Calculated properties

r2SCAN predicts that LaZnPO in P4/nmm has a density of 5.75 g/cm³, a signed distance to the hull of all other phases (positive above) of -111 meV per atom and an energy of cohesion of 5.00 eV/atom.